DFT results

According to r2SCAN+U, CsAgFeF6 (space group Pnma) has an avg. Bader charge (Cs) of 0.95 e, an avg. Bader charge (Ag) of 1.30 e, an avg. Bader charge (Fe) of 2.14 e and an avg. Bader charge (F) of -0.73 e.
According to r2SCAN+rVV10, La4RuSeS2 (space group P2/m) has an avg. Bader charge (La) of 1.54 e, an avg. Bader charge (Ru) of -1.83 e, an avg. Bader charge (Se) of -1.40 e and an avg. Bader charge (S) of -1.46 e.